Computed values

We ran r2SCAN molecular dynamics on the recoil ejection of F from the surface of MgO(100) with 2 F substituted for each O at 5.7 per nm², from the bare surface (10.26 eV F recoil perpendicular to and away from the surface, outermost site, 3 F–Mg surface bonds, cell area 1.41 nm², 0 K, one run) (remark: the fragment may still share charge with the slab where its flight was stopped) and found that its atomic-sphere magnetic moment of the F at t = 42.89 fs is 0.00 Bohr magnetons and its atomic-sphere magnetic moment of the F at t = 51.71 fs is 0.00 Bohr magnetons.